Calculated properties

Compound & Space group & Theory & Remark & E_f [eV atom⁻¹] \\
\hline
tetragonal Co2NiGa3 & P4/mmm & PBEsol & - & -0.35 \\
SrAg4Ge3 & P4/mmm & optB88-vdW & - & -0.14 \\
Ba3ZnSe4 & R-3c & AM05 & - & -1.78 \\
Fe2PtNi9 & P4/mmm & r2SCAN & doubtful: it includes the strain energy of another functional's geometry & -0.09 \\